Computed values

When monoclinic AlGaO3 (-3% biaxial strain in the (001) plane, other dimensions held) is calculated with DFT-PBEsol, the mean distance to the nearest neighbour is 1.785 Å, the shortest distance from O to its first shell of neighbours is 1.745 Å and the longest distance from O to its first shell of neighbours is 2.013 Å. When FeInO3 (P63/mmc) (+1.8% shear strain between [0001] and [11-20]) is calculated with DFT (LDA), the mean distance to the nearest neighbour is 1.938 Å, the shortest distance from O to its first shell of neighbours is 1.882 Å and the longest distance from O to its first shell of neighbours is 1.890 Å.